Calculated properties

[DFT-r2SCAN] BaCa₂MgSi₂O₈(0001) (P3̄, trigonal), terminated by half a plane of BaO₂, with Si beneath: occupied surface-state energy referenced to the valence band top = 0.36 eV, bulk CBM minus lowest unoccupied surface-state energy = 0.91 eV, direction-averaged surface stress (tensile positive) = 1.5 N/m
[r2SCAN+U] ZnNi9O10 (P-1), (101) surface, ending in 2 O (out of Ni2O2) over 2 Ni (out of Ni2O2), Ni2O2 and ZnNiO2: occupied surface-state energy referenced to the valence band top = 1.39 eV, bulk CBM minus lowest unoccupied surface-state energy = 0.81 eV, direction-averaged surface stress (tensile positive) = 0.4 N/m